r²SCAN gives Mo5Si3 (I4/mcm) (W5Si3-type structure, in shear on (010) along [001], other stresses relaxed) an elastic strain energy per atom at a shear strain of 1.4% of 1.0 meV/atom, an elastic strain energy per atom at a shear strain of 3.5% of 6.2 meV/atom, an elastic strain energy per atom at a shear strain of 7% of 24.5 meV/atom, an elastic strain energy per atom at a shear strain of 10.5% of 54.0 meV/atom, an elastic strain energy per atom at a shear strain of 14% of 92.9 meV/atom and an elastic strain energy per atom at a shear strain of 17.5% of 138.9 meV/atom.
r²SCAN predicts that an ordered alloy with scandium at a site fraction x = 1/16 on the molybdenum sublattice of Mo (molybdenum) (No. 229) (Mo15Sc (Pm-3m), neutral cell, [100] uniaxial tension with lateral and shear stresses relaxed) has an energy relative to the unstrained structure at 13.9% tensile strain of 245.4 meV/atom, an energy relative to the unstrained structure at 15% tensile strain of 274.7 meV/atom, an energy relative to the unstrained structure at 16.2% tensile strain of 307.0 meV/atom and an energy relative to the unstrained structure at 17.5% tensile strain of 338.4 meV/atom.
r²SCAN gives cubic BAs (boron arsenide) (No. 216) (under isotropic tensile stress) an elastic strain energy per atom at an average linear strain of 12% of 541.4 meV/atom, an elastic strain energy per atom at an average linear strain of 14% of 695.0 meV/atom, an elastic strain energy per atom at an average linear strain of 16% of 856.5 meV/atom, an elastic strain energy per atom at an average linear strain of 18% of 1023.1 meV/atom and an elastic strain energy per atom at an average linear strain of 20% of 1192.8 meV/atom.
r²SCAN gives an ordered alloy with carbon at a site fraction x = 1/8 on the nitrogen sublattice of TiN (titanium nitride) (No. 225) (neutral Ti8N7C cell of symmetry Fm-3m, in tension along [100], other stresses relaxed) an energy relative to the unstrained structure at 1% tensile strain of 1.7 meV/atom, an energy relative to the unstrained structure at 2.5% tensile strain of 9.5 meV/atom, an energy relative to the unstrained structure at 5% tensile strain of 33.8 meV/atom, an energy relative to the unstrained structure at 7.5% tensile strain of 68.1 meV/atom, an energy relative to the unstrained structure at 10% tensile strain of 109.0 meV/atom and an energy relative to the unstrained structure at 12.5% tensile strain of 153.0 meV/atom.
r²SCAN gives GeTe (R3m) (polar rhombohedral structure, in biaxial tension in (0001), equal strains in the plane, free along its normal) (remark: past the first instability in r2SCAN) a stored elastic energy when biaxially strained by 15% of 265.6 meV/atom and a stored elastic energy when biaxially strained by 16% of 291.8 meV/atom.